Computed values

DFT (r2SCAN) predicts that MgCd3O4 in P-43m has a highest nuclear quadrupole resonance frequency of oxygen of 0.339 MHz.
r²SCAN+rVV10 predicts that monoclinic Cl8InPb2Rb in No. 10 has an electron occupation of the 4p subshell per rubidium atom of 6.0, a barycentre of the filled part of the Rb 4p band referenced to the valence band edge E_v of -8.69 eV, an electron occupation of the 6s subshell per lead atom of 2.0, a barycentre of the filled part of the Pb 6s band referenced to the valence band edge E_v of -6.05 eV, an electron occupation of the 6p subshell per lead atom of 1.2 and an electron occupation of the 5s subshell per indium atom of 0.8.